Simulation summary

[HSE06] CuAgCoBr4 (copper silver cobalt bromide) (space group I-4): highest Γ-point phonon frequency of the simulation cell = 231.6 cm^-1, maximum spin magnetic moment on a single atom = 2.657 μB, E_mix (ref. Cu2CoBr4 and Ag2CoBr4, both I-42m) = 0.781 meV/atom
[rev-vdW-DF2] SnInBiSe (tin indium bismuth selenide) (space group P3m1): lowest zone-centre optic mode frequency (negative when imaginary) = 30.75 cm^-1
[PBEsol] CaMg3H4As4 (space group P2): ΔH_f = -0.34 eV per atom
[PBEsol] NaMg2Cd2P3 (sodium magnesium cadmium phosphide) (space group R-3m): average volume per atom = 21.7 Å3/atom
[PBEsol] Ti3N4 (titanium nitride) (space group R-3m), on the lattice of Zr3N4: lowest zone-centre optic mode frequency (negative when imaginary) = -327.0 cm^-1
[GFN1-xTB (tight binding)] ordered GaSb0.2As0.8 (space group I-4m2) (remark: without LO-TO splitting): highest phonon wavenumber at q = 0 (without LO–TO splitting) = 240 cm^-1
[LDA] CuTi2As3 (space group P-4m2): density of electronic states g(E) within roughly 0.2 eV on either side of the Fermi level = 0.546 states/eV per atom
[r2SCAN] ReO3-type CaZrF6, +2.4% biaxial strain in the (001) plane: average volume per atom = 20.3 Å3/atom